CdGa₂Bi₂ in Cmmm, no. 65 was studied in vdW-DF2, where its density of states within about 0.2 eV of the Fermi level equals 0.526 states/eV per atom.
Sc₂O₃ in R3̄c, no. 167 was studied in PBEsol, where its lowest optical phonon at the zone centre (negative if imaginary) equals 204.4 cm⁻¹.